{"formula": "In2TiTeO8", "sg": "P2", "xc": "DFT-r2SCAN", "mean atomic volume [Å³/atom]": 11.7}
{"formula": "NaBeN", "sg": "Pnma", "xc": "DFT-r2SCAN", "mass density [g/cm³]": 2.23, "decomposition energy (negative if stable) [meV atom⁻¹]": 38, "cohesive energy (E_coh) [eV/atom]": 3.93}
{"formula": "NaMnFeAs2", "sg": "P42/mmc", "case": "element: Na", "xc": "a learned potential, harmonic, on a structure that the potential relaxed and DFT didn't", "frequency of the softest zone-centre optic mode with a machine-learning interatomic potential (negative when imaginary) [cm-1]": 27, "maximum phonon frequency at Γ from a machine-learned interatomic potential (no NAC) [cm-1]": 276, "lowest phonon frequency at cell-doubling wavevectors from a machine-learning potential (negative if imaginary) [cm-1]": 18, "most negative phonon frequency (MLIP, 0 if no imaginary modes) [cm-1]": 0, "highest phonon frequency from a machine-learned interatomic potential [cm-1]": 285, "average vibrational frequency calculated with a machine-learned force field [cm-1]": 161}
{"formula": "NaAlGeO4", "sg": "P2/m", "xc": "r2SCAN+rVV10", "bulk elastic modulus [GPa]": 93}
{"formula": "HfIrPd2", "sg": "P4/mmm", "xc": "DFT-r2SCAN", "net magnetization [Bohr magnetons per atom]": 0.00}
{"formula": "PdSe2I6", "sg": "P-1", "xc": "DFT-HSE06", "calculated E_g (direct) [eV]": 1.73}
{"formula": "Hf2OsIr5", "sg": "I4/mmm", "xc": "DFT-r2SCAN", "mean atomic volume [Å³/atom]": 15.3}
{"formula": "BaSrCaWO6", "sg": "F-43m", "xc": "DFT-HSE06", "calculated band gap [eV]": 4.27}